Calculated properties

The O 1s XPS peak of CaCl2-type platinic oxide was studied in DFT-HSE06, where its binding energy from the valence band top equals 528.28 eV.

Cl12CoSc7 [No. 148] was studied in r²SCAN + SOC (remark: The undoped crystal's own electrons and holes change the coefficient by 10 μV/K or more up to 10¹⁹ per cm³ at 300 K, up to 10²¹ at 600 K and up to 10²¹ at 900 K, and the second set's often at heavier doping and lower temperature too. Those values hang on the gap, and on giving electrons and holes the same relaxation time. r2SCAN usually makes a gap too narrow. HSE06 gives these bands a gap of 0.65 eV), where its undoped carriers of each sign (300 K) equals 1.3e+19 per cm³, its undoped carriers of each sign (600 K) equals 2.5e+20 per cm³ and its undoped carriers of each sign (900 K) equals 7.4e+20 per cm³.

Within DFT-HSE06, Ca4O19Ru6 [No. 197] is found to have an electronic permittivity of 7.46, a refractive index of 2.73, a birefringence of 0.000, a reflectance below the gap of 0.215 and an electronic polarisability of 60.9 Å³ per formula unit.

FeNi2O6Ta [No. 146] was studied in r²SCAN+U (remark: without LO-TO splitting), where its highest zone-center phonon equals 779 cm⁻¹.